When Se-substituted polar orthorhombic HfO2 (Pca2_1) with Se on 3.12% of the anion sites (zero stress, Hf32O62Se2 supercell, homogeneous polarization switching via the tetragonal phase) is calculated with r2SCAN+rVV10 (remark: this method missed its lab check; the tetragonal structure is distorted; real films switch at far lower fields), the theoretical intrinsic coercivity from the steepest slope of the polarization-reversal path, forward is 16.5 MV/cm and the Ec,int from the path's maximum slope, backward direction is 25.0 MV/cm. We ran PBEsol on HSE06 geometries on Al_Si-P_Si in disilicon dinitride oxide (space group Cmc2_1, orthorhombic) (charge +1, spin 1/2, about C1 symmetry, nucleus: Al with 1 O at 1.74 Å and 3 N at 1.79 to 1.92 Å, part of the defect, 1.92 Å from the atom with the most spin) (remark: the isotropic part lacks core polarization) and found that its ²⁷Al isotropic hyperfine coupling constant is -15.3 MHz and its axial part b of the aluminum-27 hyperfine interaction (A∥ = A_iso + 2b) is 0.38 MHz. When polar orthorhombic ZrO2 whose cation sites are 12.5% Y and 6.25% Si, with 3.12% of the O sites vacant to compensate (stress-free, Zr26Y4Si2O62 SQS supercell, one configuration) is calculated with r2SCAN+rVV10 (remark: not checked against measurements), the average ion-clamped dielectric constant ε∞ is 4.76. We ran HSE06 on Be on Ga's site next to Ge on Ga's site in beta-Ga2O3 (space group C2/m) (in its lowest form at each charge) (remark: not checked against measurements) and found that its relaxation volume for q = +1, EF at the VBM is -7.7 Å^3 and its ΔV_rel (q = +1, EF = EC) is -0.3 Å^3. When Ag_Hf in monoclinic hafnium dioxide (charge 0, spin 1/2, about C1 symmetry, nucleus: Hf with 7 O at 2.04 to 2.25 Å, 3.48 Å from the atom with the most spin) is calculated with HSE06, the spin density integrated over the atom's Voronoi cell is -0.001 electrons and the integrated d spin density inside the atomic PAW sphere is -0.002 electrons. When Lu(iPr-guan)3(s) (molecular solid in P-1, primitive cell of 2 formula units, assumed to pack like the corresponding erbium compound) is calculated with rev-vdW-DF2, the mean bond length ⟨d(Lu–N)⟩ is 2.319 Å, the shortest intermolecular H···H distance is 2.19 Å, the smallest intermolecular C–H separation is 2.77 Å and the shortest intermolecular C···C distance is 3.51 Å. We ran harmonic transition-state theory on r2SCAN+rVV10//rev-vdW-DF2 on HF* → F* + H* on C54-TiSi2(111), Si termination, F precoverage 15.4 nm⁻² (1.36 nm² of surface per periodic cell) (remark: the same calculation in rev-vdW-DF2 missed its lab check on clean surfaces' barriers; the layer has a lower arrangement that the search missed; the surface itself rearranges; counts from the reactant's rearranged layer; may include a further rebuilding of the surface) and found that its log10 γ (reaction probability per gas-phase collision with the surface, no blocking by the layer, 300 °C) is -2.7. When the etch reaction CuI(s) + CH4(g) → Cu(CH3)(g) + HI(g) of CuI bulk phase (space group F-43m) is calculated with r2SCAN+rVV10, the energy change of the overall reaction per etched atom is 4.54 eV. We ran PBEsol on HSE06 geometries on In_Si-Cr_i in diamond cubic elemental silicon (charge 0, spin 5/2, about C3v symmetry, nucleus: Si with 3 Si at 2.33 to 2.37 Å, 1 In at 2.60 Å and 1 Cr at 2.81 Å, 2.81 Å from the atom with the most spin, mean of 3 alike) (remark: the isotropic part lacks core polarization) and found that its A_iso(²⁹Si) is 0.46 MHz and its anisotropic ²⁹Si hyperfine constant b (A∥ = a + 2b) is -1.72 MHz. We ran r2SCAN+rVV10 on a 5-atom Nb cluster on α-cristobalite SiO2(101) with 2.4 OSiMe3 and 2.4 OH per nm² (lowest heaped or upright form) (remark: may include a change of the surface itself; an atom lies within the surface) and found that its minimum Nb-Nb interatomic distance in the cluster is 2.39 Å, its shortest bond length to surface H is 2.16 Å, its total Bader charge of the cluster is 1.52 e, its sum of the Hirshfeld spin moments of the cluster atoms is 0.7 μ_B and its E_adh (vs. isolated cluster at its as-adsorbed geometry, positive if bound) is 2.66 eV. When an O atom (bonded to 2 In, 1 Ga and 1 Zn; to 1 In, 1 Ga and 1 Zn without the defect; 2.86 Å from the defect) at an O vacancy with one H 2.6 Å away (charge -1; as H on metal; the missing O was bonded to 1 In, 1 Ga and 2 Zn; the metals nearest to the vacant site are Ga at 1.6 Å, In at 1.7 Å, Zn at 2.2 Å, Zn at 2.3 Å and Zn at 3.6 Å) in amorphous 2:1:1 indium-gallium-zinc oxide is calculated with r2SCAN (remark: not checked against measurements; a learned potential made the glass; metals trap two of the electrons, and in HSE06 such forms are almost never as stable as charge +1; without the cell's charged background, about 0.2 eV higher per unit of positive charge; with the core hole its sign may differ), the initial-state O 1s core-level shift (CLS) from the mean O binding energy in the defect-free film is -0.07 eV and the change in the atom's initial-state O 1s binding energy on introducing the defect is 0.06 eV. When the dissociation of Hf(N(CH3)2)2(Cp)* into Hf(N(CH3)2)(Cp)* and N(CH3)2* on Hf/N-terminated HfN(100) is calculated with rev-vdW-DF2 (remark: this method missed its lab check), the reaction barrier measured from the adsorbed reactant is 0.91 eV. We ran r2SCAN on a free-standing 1.82 nm thick (001) film of HfSi2 (space group Cmcm) (10 atomic layers) (remark: not checked against measurements) and found that its energy per atom relative to the bulk crystal at 0 K is 0.167 eV atom⁻¹ and its excess energy per unit nominal surface area at 0 K is 1.51 J m-2. When an aluminum vacancy point defect sitting on the 180° wall between polar domains, wall plane (21-30), in AlN with the wurtzite (B4) structure (IDB* wall with one kink per 2.5 unit cells, moving by kink propagation, q = -3, wall area per defect 123 Å²) is calculated with HSE06 on r2SCAN+rVV10 geometries (remark: not checked against measurements; uncorrected for its images' field, which can attract the wall), the absolute value of the defect energy difference between the two domains is 0.000 eV. When the reaction SiH4* → SiH3* + H* on Si-terminated Mo3Si(110) precovered with 3.7 PF3 per nm² (1.35 nm² cell) is calculated with harmonic transition-state theory on r2SCAN+rVV10//rev-vdW-DF2 (remark: the same calculation in rev-vdW-DF2 missed its lab check on clean surfaces' barriers; the layer rearranges into a higher form than its reference, and a lower one may exist), the log10 k_fwd (s⁻¹) at 200 °C is 11.3, the log10 k_fwd (s⁻¹) at 300 °C is 11.7, the log10 k_fwd (s⁻¹) at 400 °C is 12.0, the log10 of the reverse rate constant in s⁻¹ at 300 °C, per site at unit coverages is 12.4 and the log10 γ (reaction probability per gas-phase collision with the surface, no blocking by the layer, 300 °C) is 0.0. We ran HISS on H interstitial in an amorphous Sn-Zn mixed oxide (Sn:Zn = 1:1 by moles of metal) (sample #6 (155 atoms), Fermi level at the CBM, relative to ½H2) (remark: a learned potential made the glass; not checked against measurements; includes a lasting rearrangement of the glass) and found that its defect formation energy at the lowest-energy site (q = -1, OH beside two trapped electrons) is 0.40 eV. We ran r2SCAN+rVV10 on the ligand transfer F* + AlCl(CH3)2 → CH3* + AlFCl(CH3), which hands CH3 to a top In atom (originally bonded to 3 O and 3 F; already with 1 CH3 in place of as many F) on F-covered bixbyite In2O3(111) with 3.4 F atoms per nm² (simulation cell with a 1.78 nm² cross-section parallel to the surface) (remark: not checked against measurements; the reagent may bind far more strongly at the surface's O) and found that its reactant adsorption energy before reaction (negative means binding) is -2.37 eV. When As_Al in ordered In0.5Al0.5P (space group P-4m2, tetragonal) is calculated with r2SCAN with HSE06 band edges, the (+2/+1) thermodynamic transition level above the valence band edge is 0.62 eV, the (+2/+1) thermodynamic transition level below the conduction band edge is 1.64 eV, the (+1/0) thermodynamic transition level above the valence band edge is 1.04 eV, the (+1/0) thermodynamic transition level below the conduction band edge is 1.23 eV, the (0/-1) thermodynamic transition level above the valence band edge is 2.06 eV and the (0/-1) thermodynamic transition level below the conduction band edge is 0.20 eV. When a Cl atom (bonded to Ti of the surface) of the adsorbed product of the step TaCl5 → TaCl4* + Cl* on clean TiN(100) (adsorbate coverage of 0.86 per nm²) is calculated with RPBE ΔSCF on r2SCAN+rVV10 geometries (remark: its lab check passed, but had no case like this; the product may have lower forms), the Cl 2p3/2 core-level binding energy (CLBE, Fermi-level reference, aligned to one measured peak) is 197.90 eV. We ran HISS on interstitial O near the interface of SiO2 on 4H-SiC(11-20) (0.6 Å into the amorphous SiO2 from interface 1, bonded to 2 Si at charge +2, bonded to 2 Si at charge -2) (remark: one site in one model; its rebonding leaves an atom further out short of a bond; the defect moves or rebonds away from this site; not converged with the cell's size; its depth differs with its charge; the same calculation in HSE06 missed its lab check) and found that its 0/-2 CTL referenced to the 4H-SiC VBM is 2.83 eV. When (CH3)2NNH2(ads) → N(CH3)2(ads) + NH2(ads) on Ir(111) at an acac precoverage of 3.1 nm⁻² (1.61 nm² cell, acac: acetylacetonate) is calculated with RPBE//rev-vdW-DF2 (remark: the layer has a lower arrangement that the search missed; the layer rearranges into a higher form than its reference, and a lower one may exist; the search may have missed a lower arrangement of the layer; any barrier to entering the layer is left out), the ETS − E(gas-phase reactant) is 2.39 eV. We ran binary-encounter-Bethe (BEB) theory on G0W0 levels//ωB97X-D3(BJ) on gaseous GeF2(OH) (name: difluoro(hydroxo)germanium) (remark: not checked against measurements) and found that its incident electron energy at maximum ionization cross section is 99 eV. When N_O-Va_Mg in rocksalt magnesia (charge 0, spin 1/2, about Cs symmetry, nucleus: Mg with 5 O at 2.03 to 2.16 Å and 1 N at 2.21 Å, 2.21 Å from the atom with the most spin, mean of 2 alike) is calculated with HSE06 (remark: this charge is never the stable one; the isotropic part lacks core polarization), the A_iso(²⁵Mg) is 2.77 MHz and the b(²⁵Mg) = (A∥ − a)/2 is -0.15 MHz. When a lone Pd ad-atom on Rh(110) is calculated with transition-state theory on RPBE with PBEsol's prefactor (remark: the same calculation in r2SCAN+rVV10 missed its lab check on barriers; the prefactor is assumed, and may be tenfold off), the rate per path of the adatom exchange mechanism with a surface-layer atom at 25 °C is 8.5e-05 s⁻¹, the rate per path of the adatom exchange mechanism with a surface-layer atom at 100 °C is 0.16 s⁻¹, the rate per path of the adatom exchange mechanism with a surface-layer atom at 250 °C is 910 s⁻¹ and the rate per path of the adatom exchange mechanism with a surface-layer atom at 400 °C is 110000 s⁻¹.